crystal  symmetry  case  method  remark  result
SnGeSi<sub>2</sub>O<sub>8</sub>  Imm2  at 15 GPa  DFT (PBE)  -  directionally averaged hole effective mass (harmonic mean) 1.269 m₀
YInN2  R-3m  -  DFT (PBEsol)  -  directionally averaged hole effective mass (harmonic mean) 0.432 m₀
Zn<sub>2</sub>SSe  P3m1  +0.75% biaxial strain in the (0001) plane  DFT (PBEsol)  -  directionally averaged hole effective mass (harmonic mean) 0.319 m₀; energy relative to the unstrained structure 0.777 meV/atom; mean in-plane stress σ<sub>∥</sub> (positive = tensile) 1.050 GPa
SnSiO<sub>4</sub>  P2  -1.5% uniaxial strain along [100]  DFT (PBEsol)  doubtful  directionally averaged hole effective mass (harmonic mean) 5.235 m₀